First-principles data

Al(N(CH3)2) adsorbed on Al/Cu-terminated θ-CuAl2(101) by r2SCAN+rVV10//rev-vdW-DF2 (remark: the same calculation in rev-vdW-DF2 missed its lab check) => formation energy relative to Al(s), CH₄(g), NH₃(g) and H₂(g) 0.88 eV
a-In-Zn-O (In:Zn = 1:1) containing an Cl_i defect, at a site where it relaxes in charge state -1 to a chloride ion with Cl–Zn bond lengths of 2.36, 2.51 and 2.69 Å, Fermi level at the CBM, relative to ½Cl₂ by r²SCAN (remark: a learned potential made the glass; not checked against measurements; one site in one model) => formation energy in charge state -1 -0.72 eV
O_i point defect near the interface of a-HfO₂ on a-InGaZnO₄, 6.1 Å into the amorphous InGaZnO4 from interface 1, bonded to 1 In + 1 O + 1 Zn at charge 0, bonded to 3 Ga + 1 In at charge -2, Fermi level at the VBM of amorphous InGaZnO4, against O2 molecules by HISS (remark: one site in one model; not checked against measurements) => defect formation energy in charge state 0 1.32 eV, defect formation energy in charge state -1 4.60 eV, defect formation energy in charge state -2 6.27 eV
O replacing As near the interface of Al₂O₃ on As-terminated In₀.₅Ga₀.₅As(001), 9.4 Å into the In0.5Ga0.5As from interface 2, the lower As-terminated (001) face of In0.5Ga0.5As against Al2O3, at a site bonded to 2 Ga + 2 In, Fermi level at the VBM of In0.5Ga0.5As, against O2 molecules and grey As by r²SCAN (remark: one site in one model; not checked against measurements) => defect formation energy in charge state +1 -1.07 eV, defect formation energy in charge state 0 -0.49 eV, defect formation energy in charge state -1 -0.14 eV
CH₂OH adsorbed on the Ir(111) surface with 1.9 preadsorbed EtCp ligands per nm², slab cell with a surface area of 1.61 nm² by RPBE//rev-vdW-DF2 (remark: the same calculation in rev-vdW-DF2 missed its lab check on clean surfaces) => formation energy relative to CH₄(g), H₂O(g) and H₂(g) 1.69 eV
Cl_i defect in amorphous In-Ga-Zn oxide, cation ratio In:Ga:Zn = 3:2:1, average over sites, Fermi energy at the conduction band bottom, with respect to ½Cl₂ by DD-PBE0 (remark: a learned potential made the glass; not checked against measurements) => formation energy in charge state -1 -0.95 eV
H interstitial near the interface between HfO₂ and In-terminated InP(001), 0.5 Å into the amorphous HfO2 from interface 2, the lower cation-terminated (001) face of InP against HfO2, bonded to 1 H at charge +1, bonded to 1 Hf + 1 In at charge -1, Fermi level at the VBM of InP, against H2 molecules by HISS (remark: one site in one model; the defect moves or rebonds away from this site; a charge may be bound only by the small cell; not checked against measurements) => defect formation energy in charge state 0 0.36 eV
Ir* on Si-terminated IrSi(011) (b < a < c) pre-covered with 5.1 F nm⁻², slab cell with a surface area of 1.57 nm² by r2SCAN+rVV10//rev-vdW-DF2 (remark: the same calculation in rev-vdW-DF2 missed its lab check on clean surfaces; the surface itself rearranges) => formation energy relative to Ir(s) 1.44 eV, adsorption energy penalty vs. the clean surface (positive = weaker binding) 0.11 eV
interstitial F in amorphous In-Ga-Zn oxide (In:Ga:Zn = 5:1:3), at a site where it rests at charge -1 as a fluoride ion, with F bonded to Ga at 2.10 Å, In at 2.33 Å, Zn at 2.35 Å, In at 2.48 Å, Fermi level at the conduction band minimum, against ½F2 by HSE (remark: a learned potential made the glass; not checked against measurements; one site in one model) => formation energy in charge state -1 -3.19 eV
Al(CH3)Cp adsorbed on Al-terminated NiAl(100) by r2SCAN+rVV10//rev-vdW-DF2 (remark: the same calculation in rev-vdW-DF2 missed its lab check; an adsorbate's ring lies on the surface, and has nearly left its metal) => formation energy (reference species: Al(s), CH₄(g), H₂(g)) 5.15 eV
adsorbed CCHCHCHC on the Al-terminated ZrAl₃(110) slab in the D0₂₃ structure by optB88-vdW//rev-vdW-DF2 (remark: the same calculation in rev-vdW-DF2 missed its lab check) => formation energy (reference species: CH₄(g), H₂(g)) 6.16 eV
C₂H₅ on Ru(0001) precovered with 1.3 ethylbenzene molecules per nm², 1.59 nm² cell, PhEt: ethylbenzene by r2SCAN+rVV10//rev-vdW-DF2 (remark: the same calculation in rev-vdW-DF2 missed its lab check on clean surfaces) => formation energy (reference species: CH₄(g), H₂(g)) 0.94 eV
an O vacancy near the interface of amorphous SiO2 on β-Ga2O3(010), 0.4 Å into the amorphous SiO2 from interface 1, at a site bonded to 2 Ga + 1 Si, Fermi level at the VBM of β-Ga2O3, against O2 molecules by HSE (remark: one site in one model; not checked against measurements) => defect formation energy in charge state 0 4.48 eV
O vacancy near the interface of SiO₂ on the polar faces of Al₀.₂₅Ga₀.₇₅N, 4.1 Å deep in a-SiO₂ on N-face Al₀.₂₅Ga₀.₇₅N (0001̄), interface 2, 2 Si neighbours, Fermi level at the Al₀.₂₅Ga₀.₇₅N valence-band maximum, chemical potential from the O₂ molecule by HSE (remark: one site in one model; not checked against measurements) => defect formation energy in charge state +2 2.67 eV, defect formation energy in charge state +1 3.89 eV, defect formation energy in charge state 0 4.92 eV
a-Ga-Zn-O (Ga:Zn = 1:1) containing an F_i defect, average over sites, Fermi energy at the conduction band bottom, with respect to ½F₂ by r²SCAN (remark: a learned potential made the glass; not checked against measurements) => formation energy in charge state -1 -3.59 eV
adsorbed H atom on the Si-terminated Mo₃Si(110) surface precovered with 3.7 N(CH₃)₂/nm², slab cell with a surface area of 1.35 nm² by rev-vdW-DF2 (remark: this method missed its lab check on clean surfaces; the search may have missed a lower arrangement of the layer) => ΔEf (vs. H₂(g)) -0.12 eV, adsorption energy penalty vs. the clean surface (positive = weaker binding) -0.03 eV
SiIOCH(CH₃)₂ on the Si/Ti-terminated (0001) surface of Ti₅Si₃ by optB88-vdW//rev-vdW-DF2 (remark: the same calculation in rev-vdW-DF2 missed its lab check; the program warned about an electronic state) => formation energy with respect to gaseous CH₄, H₂O, SiH₄, HI and H₂ -2.09 eV
Ta(NH2)Cp(CO)2 adsorbed on N-terminated ε-TaN(10-11) by r2SCAN+rVV10//rev-vdW-DF2 (remark: the same calculation in rev-vdW-DF2 missed its lab check) => ΔE_form, energy zero set by solid Ta and CH₄, H₂O, NH₃ and H₂ gases 4.34 eV
SiH₃SiH₂SiH₂ on the Co/Si-terminated (100) facet of CoSi after preadsorption of 1.9 Cp rings per nm², slab cell with a surface area of 1.56 nm² by RPBE//rev-vdW-DF2 (remark: the same calculation in rev-vdW-DF2 missed its lab check on clean surfaces; an adsorbate has partly split) => formation energy (reference species: SiH₄(g), H₂(g)) -1.47 eV
As substituting for Ga near the interface of HfO₂ on GaAs(110), 7.1 Å into the GaAs from interface 2, the lower (110) face of GaAs against HfO2, at a site bonded to 4 As, Fermi level at the VBM of GaAs, against grey As and α-Ga by r²SCAN (remark: one site in one model; not checked against measurements) => defect formation energy in charge state +2 1.89 eV, defect formation energy in charge state +1 2.00 eV, defect formation energy in charge state 0 2.50 eV, defect formation energy in charge state -1 3.85 eV, defect formation energy in charge state -2 5.01 eV
interstitial hydrogen near the interface between Al₂O₃ and Ge(001), 0.3 Å into the Ge from interface 2, the lower (001) face of Ge against Al2O3, bonded to 1 O at charge +1, bonded to 1 O at charge -1, Fermi level at the VBM of Ge, against H2 molecules by HSE (remark: one site in one model; not checked against measurements) => defect formation energy in charge state +1 -0.59 eV
Fe_Ga near the a-Al₂O₃/a-InGaZnO₄ interface, 0.4 Å into the amorphous InGaZnO4 from interface 2, at a site bonded to 5 O, Fermi level at the VBM of amorphous InGaZnO4, against bcc Fe and α-Ga by r²SCAN (remark: one site in one model; not checked against measurements) => defect formation energy in charge state +1 0.08 eV, defect formation energy in charge state 0 1.00 eV, defect formation energy in charge state -1 3.27 eV
AlH(dmap) adsorbed on Al-terminated Ni2Al3(10-11), dmap: 1-dimethylamino-2-propoxide by rev-vdW-DF2 (remark: this method missed its lab check) => ΔE_form, energy zero set by solid Al and CH₄, H₂O, NH₃ and H₂ gases 1.74 eV
atomic H on Rh (111) pre-dosed with Me-amd at 2.5 nm⁻², 1.57 nm² cell, Me-amd: N,N'-dimethylacetamidinate by r2SCAN+rVV10//rev-vdW-DF2 (remark: the same calculation in rev-vdW-DF2 missed its lab check on clean surfaces; the slab's lower magnetic state isn't used) => ΔEf (vs. H₂(g)) -0.62 eV
N_O near the a-HfO₂/a-InGaZn₄O₇ interface, 0.2 Å into the amorphous InGaZn4O7 from interface 2, at a site bonded to 2 Hf + 1 Zn, Fermi level at the VBM of amorphous InGaZn4O7, against N2 molecules and O2 molecules by r²SCAN (remark: one site in one model; includes a wider rearrangement of the stack; not converged with the cell's size; not checked against measurements) => defect formation energy in charge state +4 -0.15 eV, defect formation energy in charge state +3 0.84 eV
adsorbed H atom on the Si-terminated CoSi₂(111) surface precovered with 1.8 PF₃/nm², slab cell with a surface area of 1.12 nm² by RPBE//rev-vdW-DF2 (remark: the same calculation in rev-vdW-DF2 missed its lab check on clean surfaces) => ΔEf (vs. H₂(g)) -0.18 eV, adsorption energy penalty vs. the clean surface (positive = weaker binding) 0.09 eV
O_i point defect near the interface of a-ZrO₂ on a-Al₂O₃, 4.4 Å into the amorphous ZrO2 from interface 2, bonded to 2 O + 1 Zr at charge +2, bonded to 3 Zr at charge -2, Fermi level at the VBM of amorphous ZrO2, against O2 molecules by HSE (remark: one site in one model; not checked against measurements) => defect formation energy in charge state +2 -0.93 eV, defect formation energy in charge state +1 -0.53 eV, defect formation energy in charge state 0 0.83 eV, defect formation energy in charge state -1 2.86 eV
F_O in amorphous In-Ga-Zn-O (In:Ga:Zn = 2:1:1), O site originally coordinated by two Ga (1.86, 1.90 Å) and one In (2.05 Å), Fermi level at the CBM, referenced to ½F₂ and ½O₂ by HISS (remark: a learned potential made the glass; not checked against measurements; one site in one model; includes a lasting rearrangement of the glass) => formation energy in charge state +1 -0.68 eV
near-interface Si vacancy in Si₃N₄/Si(111), on the Si side, 7.0 Å from interface 1, site with 4 Si nearest neighbors, Fermi level at the Si valence band maximum, Si reservoir by r²SCAN (remark: one site in one model; a nearby site is lower; a lower state of another sort isn't counted; not converged with the cell's size; not checked against measurements) => defect formation energy in charge state -2 5.31 eV
substitutional F on the O site in amorphous In-Ga-O (In:Ga = 3:1), n-type limit (EF at the CBM), chemical potentials set by ½F₂ and ½O₂, original first shell of the O site: Ga at 1.95 Å, In at 2.14, 2.26 and 2.45 Å by DD-PBE0 (remark: a learned potential made the glass; not checked against measurements; one site in one model; includes a lasting rearrangement of the glass) => formation energy in charge state +1 -0.95 eV
HfHNF on the Hf/N-terminated (100) surface of HfN by optB88-vdW//rev-vdW-DF2 (remark: the same calculation in rev-vdW-DF2 missed its lab check) => formation energy relative to Hf(s), HF(g), NH₃(g) and H₂(g) -3.78 eV
atomic C adsorbed on Al/Co-terminated CoAl(110) precovered with 6.6 CO per nm², 0.91 nm² cell by r2SCAN+rVV10//rev-vdW-DF2 (remark: the same calculation in rev-vdW-DF2 missed its lab check on clean surfaces; the layer rearranges into a higher form than its reference, and a lower one may exist; the slab's lower magnetic state isn't used) => formation energy (reference species: CH₄(g), H₂(g)) 1.98 eV, adsorption energy penalty vs. the clean surface (positive = weaker binding) 0.48 eV